Within PBEsol (partly with r2SCAN force constants) + T-matrix and Boltzmann transport, a Re atom occupying a Ga lattice site (Re_{Ga}) in cubic gallium monoarsenide (neutral, 1e20 defects/cm³) (remark: the same calculation in r2SCAN missed its lab check; from a small supercell, whose images affect the defect strongly) is found to have a lattice thermal conductivity at 200 K of 34.0 W/(m K), a lattice thermal conductivity at 400 K of 18.5 W/(m K) and a lattice thermal conductivity at 600 K of 12.6 W/(m K). Within DFT-r2SCAN, a Zn atom (bonded to 4 O at 1.92 to 1.99 Å) in non-crystalline In–Ga–Zn oxide with [In]:[Ga]:[Zn] = 1:3:2 (defect-free, quenched sample 7) (remark: such values missed their lab check; a learned potential made the glass) is found to have a quadrupole coupling C_Q of ⁶⁷Zn of 9.4 MHz and a field-gradient asymmetry η of 0.55. Within LAK on r2SCAN geometries, an O atom (bonded to 2 In and 1 Zn; 2.57 Å from the defect) at interstitial H (charge -1; as H on metal; nearest metals Ga at 1.6 Å, In at 2.5 Å, Zn at 3.3 Å, Zn at 3.3 Å and In at 3.3 Å) in non-crystalline In–Ga–Zn oxide with [In]:[Ga]:[Zn] = 2:2:1 (remark: such values missed their lab check; a learned potential made the glass; usually not the lowest form at this charge) is found to have a quadrupole coupling C_Q of ¹⁷O of 5.79 MHz. Within transition-state theory on rev-vdW-DF2//r2SCAN+rVV10, trimethylaluminium adsorbed on a full inhibitor layer of (dimethylamino)trimethylsilane (bound by SiMe3(NMe2) → SiC5H14N* + ½ H2; 1.9 per nm²), less one molecule per cell, on Ru(0001) (clean surface) (1.57 nm² cell) (remark: not checked against measurements; with estimated vibrations) is found to have a Arrhenius activation energy of molecular desorption (250 °C) of 1.56 eV, a log10 of the rate constant of molecular desorption in s⁻¹ (150 °C) of -0.2, a log10 of the rate constant of molecular desorption in s⁻¹ (250 °C) of 3.4 and a log10 of the rate constant of molecular desorption in s⁻¹ (350 °C) of 5.8. The reaction O-H* + MoOCl4 → O-MoOCl3* + HCl on amorphous Ta₂O₅ surface with an OH density of 4.7 nm⁻² (1.27 nm² cell) was studied in rev-vdW-DF2//r2SCAN+rVV10 (remark: r2SCAN+rVV10 missed its lab check on barriers; a lower path may exist; a proton moves first, over the path's highest saddle; one patch of a glass that a learned potential made; other bonds change too; the slab has a lower form), where its transition-state energy (relative to the separated reactants, after a proton's move) equals -1.23 eV. The etch step *ReO + *O → ReO2(g) (the Re is an adatom, and takes O from the terrace) on Re(0001) with 8.6 O/nm² on the terrace (1.05 nm² cell) was studied in r2SCAN+rVV10, where its zero-point correction to the activation barrier equals -0.02 eV. gaseous CH2CN (name: cyanomethyl radical) was studied in ωB97M-V without VV10//ωB97X-D3(BJ), where its dipole moment equals 3.54 D. Within rev-vdW-DF2//r2SCAN+rVV10, SiCl₄ on F/H-terminated GaN(101̄0) (one F atop every surface Ga, one H atop every surface N) (coverage 1.01 per nm², reacted: split into SiFCl3 (with F from the surface, unbound) and Cl (on Ga), 1 Si-Cl bond opened) (remark: not checked against measurements; other products may be lower) is found to have a reactive adsorption energy from the gas (negative if exothermic) of -1.23 eV. Within r2SCAN+rVV10, the etch step (*O)SiF3 + HCl(g) → *OH + SiClF3(g) (HCl breaking the last Si-O back bond) on hydroxylated α-cristobalite SiO₂(101) (4.9 OH/nm², single silanols) (1.63 nm² cell) is found to have a change in the cell's outward dipole (after the step, with any gaseous product gone, from the surface before the step) of 0.01 e Å. Within DFT-r2SCAN, hydrogen interstitial (H_i) in amorphous Ga-Zn oxide with Ga:Zn = 5:1 (174-atom sample no. 8, Fermi level at the conduction band minimum, against ½H2) (remark: a learned potential made the glass; the activation energy is too high, to judge by measurements) is found to have a lowest formation energy plus long-range migration barrier (charge +1) of 0.93 eV. Within a collision-limit estimate on ωB97M-V//PBE0-D3(BJ), the gas-phase reaction ZrF2Cl2 → ZrF2Cl + Cl (remark: not checked against measurements) is found to have a log10 of an upper bound on the high-pressure rate constant in s⁻¹ (200 °C) of -36.7, a log10 of an upper bound on the high-pressure rate constant in s⁻¹ (300 °C) of -27.4 and a log10 of an upper bound on the high-pressure rate constant in s⁻¹ (400 °C) of -20.8. Within PBE0-D3(BJ)//ωB97X-D3(BJ), the gas-phase negative-ion formation process PI + e⁻ → I⁻ + P (remark: not checked against measurements) is found to have a thermochemical threshold energy at 0 K of -0.63 eV. Within DFT-r2SCAN, P on Li's site in ferroelectric LiNbO3 (R3c) is found to have a Bader charge of the P atom (defect charge +4) of 3.74 e, a Bader charge of the P atom (defect charge +2) of 2.31 e and a Bader charge of the P atom (defect charge 0) of 1.39 e. The etch step (*Si)2(*SiH)SiH + HCl(g) → (*Si)(*SiH)SiHCl + *SiH (HCl breaking the Si-Si back bond; biaxially strained by -2%) on hydrogen-passivated Si(100)-2×1 surface with one hydrogen atom on each dimer atom (1.14 nm² cell) was studied in HSE06-D3(BJ)//r2SCAN+rVV10 (remark: not checked against measurements), where its adsorption energy before reaction (negative if bound) equals -0.21 eV and its reaction energy (from the separated reactants to the product) equals -0.11 eV. the gas-phase dissociation Rh(SiH3)⁺ (rearranged) → Rh⁺ + SiH3 was studied in ωB97M-V//ωB97X-D3(BJ) (remark: not checked against measurements; an atom's spin-orbit lowering may be too small), where its dissociation energy at 0 K equals 2.83 eV. Within DD-PBE0 on HSE06 geometries, a vacancy–H defect pair (V_{O}–Hᵢ) in baddeleyite (zirconium(IV) oxide) (charge -2, spin 1/2, on the O site with 4 Zr at a mean 2.21 Å, about C1 symmetry, nucleus: Zr with 1 H at 2.07 Å and 6 O at 2.07 to 2.31 Å, 3.27 Å from the atom with the most spin) (remark: not checked against measurements) is found to have a quadrupole coupling eQVzz/h of ⁹¹Zr of 25.2 MHz.